DFT results

Formula	Symmetry	Case	Functional	Remark	Result
(001)-oriented Fe2Pt2Ni5 surface	C2/m	12.5 Å thick layer	EAM (force field)	-	γ_surf 2.2 J/m²
TlAlPo2	I4/mcm	-	PET-MAD-S 1.6 (machine-learned potential)	-	cell volume per atom 35 Å³ per atom
MgCd2HgTe4	-	thin film exposing the (11-20) face, t ≈ 9 Å, outermost Te atoms replaced with S	PBEsol	-	computed band-gap energy 0.9 eV
NiAu2Zn3	P4/mmm	-	PET-OMat-S (machine-learned potential)	-	cell volume per atom 15 Å³ per atom
(11-20)-oriented V3PO7 surface	R3m	4.0 Å thick layer	HISS	-	maximum atom-resolved spin moment 1.979 μB
(100)-oriented Tl2ZnSnSe4 surface	I-42m	8.0 Å thick layer	r2SCAN	-	γ_surf 0.2 J/m²
Sc8RuCu2	P-1	neutral Sc vacancy (next to 1 Cu and 1 Ru), 33-atom cell, from the pure elements	BEEF-vdW	doubtful: it includes the strain energy of another functional's geometry	formation enthalpy 1.8 eV
(11-20)-oriented Mg2SeTe surface	R-3m	10.0 Å thick layer	SCAN	-	conduction band minimum below the vacuum level 4.0 eV
CoPd7	Fm-3m	neutral Pd vacancy (next to 12 Pd), 32-atom cell	r2SCAN	-	mean radial shift ⟨Δr⟩ of the defect's first neighbours (negative if inward) -0.047 Å; largest displacement of a host atom 0.047 Å
(101)-oriented Ho2SbO2 surface	I4/mmm	3.6 Å thick layer	PBEsol	-	net spin moment 1.6 μB per atom
AlGa3S4F4	P3m1	-	rVV10	-	conduction-band effective mass 0.28 mₑ
(11-20)-oriented Cs4BeP2 surface	R-3m	14.9 Å thick layer	HSE06	-	computed smallest direct gap 1.085 eV
TaB2 (tantalum diboride)	P-3m1	Ni_Ta defect, on 1 of 18 sublattice sites	MS0	doubtful: it includes the strain energy of another functional's geometry	substitutional energy 0.9 eV
Pd4AgO8	C2/m	S_O defect (site 2 of 3), on 1 of 16 sublattice sites	r2SCAN+D3(BJ)	-	electronic density of states near the Fermi level (within about 0.4 eV) 0.463 states/eV per atom
Y2NCl3	Pbcn	-	PBEsol	-	computed widest gap in the density of states around E_F 3.554 eV; computed energy separation between the highest filled and lowest empty states 3.554 eV
MgLi2SiSe3S	Cm	-	PBEsol	doubtful	direction-averaged hole mass m_h (harmonic mean) 1.031 mₑ
1T-titanium diselenide	P-3m1	Ge_Ti defect, on 1 of 9 sublattice sites	r2SCAN	doubtful: it includes the strain energy of another functional's geometry	substitutional energy 3.9 eV
(11-20)-oriented ScHf2N3 surface	P-3m1	9.5 Å thick layer	HSE06	-	electronic density of states near the Fermi level (within about 0.2 eV) 0.381 states/eV per atom
In7GaSe5S3	P3m1	Al_In defect (site 1 of 7), x_Al = 14.3%	DD-r2SCANH	-	computed widest gap in the density of states around E_F 1.766 eV; computed energy separation between the highest filled and lowest empty states 1.766 eV
Mg2Cd2ZnS5	Cm	-	PBEsol	-	bulk modulus B 62 GPa
W4Pt4Ag3Au	I4mm	-	PBEsol	-	electronic density of states near the Fermi level (within about 0.4 eV) 0.417 states/eV per atom; formation energy referenced to the P4/nmm phases of WPtAg and WPtAu -8.497 meV per atom
CuTa2O6	P-1	(100) surface, 7.3 Å film	PBEsol	not the ground state	γ_surf 0.8 J/m²
RbLiGeF6	P312	(11-20) surface, 5.2 Å film	SevenNet-l3i5 (machine-learned potential)	-	γ_surf 0.3 J/m²
CsYMnBr6	P312	-	PBEsol	-	bulk modulus B 13 GPa